{"compound": "ScZrIr4", "space_group": "F-43m", "method": "PET-OMat-S (machine-learned potential)", "lowest optical phonon at the zone centre (negative if imaginary) [cm⁻¹]": -62.44}
{"compound": "Cs2FCl", "space_group": "R-3m", "system": "under biaxial strain of -1.2% in the (0001) plane", "method": "DFT (PBEsol)", "lowest optical phonon at the zone centre (negative if imaginary) [cm⁻¹]": 47.04}
{"compound": "Pt2ZnSn", "space_group": "F-43m", "system": "at a pressure of 12 GPa", "method": "rev-vdW-DF2", "lowest optical phonon at the zone centre (negative if imaginary) [cm⁻¹]": 104.1}
{"compound": "cubic BaCl2", "method": "DFT (LDA)", "lowest optical phonon at the zone centre (negative if imaginary) [cm⁻¹]": 144.4, "mean electronic relative permittivity": 3.132}
{"compound": "BaCaHf2O6", "space_group": "P4/mmm", "method": "DFT (PBEsol)", "lowest optical phonon at the zone centre (negative if imaginary) [cm⁻¹]": -140.9, "mean electronic relative permittivity": 4.611, "long-wavelength refractive index (mean over directions)": 2.147, "birefringence (extraordinary less ordinary index)": 0.002}
{"compound": "LaY", "space_group": "P-6m2", "system": "at a pressure of 2 GPa", "method": "DFT (PBE)", "lowest optical phonon at the zone centre (negative if imaginary) [cm⁻¹]": 53.72}
{"compound": "ThMoB4", "space_group": "Cmmm", "method": "DFT (r2SCAN)", "lowest optical phonon at the zone centre (negative if imaginary) [cm⁻¹]": 127.9}
{"compound": "Na2GeO2", "space_group": "P212121", "method": "DFT (PBEsol)", "lowest optical phonon at the zone centre (negative if imaginary) [cm⁻¹]": 65.45}
{"compound": "Ga2AlPAs2", "space_group": "I-4m2", "method": "GFN1-xTB (tight binding)", "lowest optical phonon at the zone centre (negative if imaginary) [cm⁻¹]": 60.21}
{"compound": "GeSi3", "space_group": "P2/m", "method": "DFT (PBE)", "lowest optical phonon at the zone centre (negative if imaginary) [cm⁻¹]": 75.96}
{"compound": "CaTiO3", "space_group": "R3m", "method": "DFT (PBE)", "lowest optical phonon at the zone centre (negative if imaginary) [cm⁻¹]": 37.89, "mean electronic relative permittivity": 5.641, "long-wavelength refractive index (mean over directions)": 2.375, "birefringence (extraordinary less ordinary index)": -0.100, "measured": "CaTiO3 (Pnma): electronic permittivity 6 (from n squared); CaTiO3 (perovskite, Pnma): size of the birefringence 0.017 (at 589 nm); CaTiO3 (perovskite, orthorhombic, Pnma): refractive index 2.38 (at 589 nm)"}
{"compound": "CdAs2O6", "space_group": "P-31m", "system": "+3% biaxial strain in the (0001) plane, other dimensions held", "method": "DFT (PBEsol)", "lowest optical phonon at the zone centre (negative if imaginary) [cm⁻¹]": 111.4, "mean electronic relative permittivity": 4.493, "long-wavelength refractive index (mean over directions)": 2.120}